Calculated properties

crystal, space group, case, theory, remark, surface formation energy [J m⁻²]
NdNiAl, P-62m, "(10-10) surface, no spin", r2SCAN, -, 1.36
KCu2PaSe4 (10-1), "C2/m, #12", -, r2SCAN, -, 0.25
Hf3Ge2Nb2N4 (0001), "P-6m2, #187", -, r2SCAN, -, 1.10
LiNi5Sn3 (312), "Cmcm, #63", spin polarization neglected, r2SCAN, -, 0.95
K3BiS3, P213, (110) surface, r2SCAN+rVV10, -, 0.36
SrPbTe2 (01-14), "P-3m1, #164", -, r2SCAN+rVV10, -, 0.37
TlSmS2 (0001), "R-3m, #166", -, r2SCAN+rVV10, may be polar, 0.91
boron arsenide (BAs), "P6_3mc, #186", (11-20) slab, r2SCAN, -, 1.46
LaMgZnTaO6 (101), "P4_2/n, #86", -, r2SCAN, -, 1.34
Ti2Re3Al (0001), "P6_3/mmc, #194", -, r2SCAN, -, 2.45
Li4Pr2BeSiO8 (103), "P-42m, #111", -, r2SCAN, -, 1.12
Nb4CoGa, P4/mcc, "(111) surface, no spin", r2SCAN, -, 2.46
LaAl3C3 (0001), "P6_3/mmc, #194", -, r2SCAN+rVV10, -, 1.68
La2BiO2 (312), "Cmce, #64", -, r2SCAN, -, 0.72
Na11Zr24N36 (0001), "P-31m, #162", -, r2SCAN, -, 1.71
In14CrGe6S28 (100), "P-1, #2", -, r2SCAN, -, 0.30
NaTa2N3 (0001), "P6_3/mmc, #194", -, r2SCAN, may be polar, 1.22
MgCdSi2P4, Pc, (210) surface, r2SCAN+rVV10, -, 0.90
Pt3In3Sn4 (111), "Im-3m, #229", -, r2SCAN, -, 0.50
RhSbSe (110), "P2_13, #198", -, r2SCAN, -, 1.26
half-Heusler HfRhAs (210), "F-43m, #216", -, r2SCAN, -, 1.97
Ni4Pt5 (11-2), "C2/m, #12", -, r2SCAN, -, 1.84
Hg4Ti6Ta4O25 (100), "P-1, #2", -, r2SCAN+U, perhaps lowered by a distortion, 0.57
KBa2O(AsO4), "I4/mcm, #140", (101) slab, r2SCAN, -, 0.60
RuC, F-43m, (211) surface, r2SCAN, may be polar, 2.57
Cu2CdGeO4, C2/c, (001) surface, r2SCAN, -, 0.64
NaMg16Zn15HTe31 (010), "Cm, #8", -, r2SCAN, -, 0.30
Ba2ZnHfSnO3 (001), "P4/nmm, #129", -, r2SCAN, -, 0.50
Ta2Nb3Re5, P4/mmm, (112) surface, r2SCAN, -, 3.54
dizirconium carbide (Zr2C), "P-3m1, #164", (01-13) slab, r2SCAN+rVV10, -, 1.96
SrLaCuS3 (001), "Pnma, #62", -, r2SCAN, -, 0.52
copper metasilicate (CuSiO3), "P4/m, #83", (120) slab, r2SCAN+U+rVV10, -, 0.24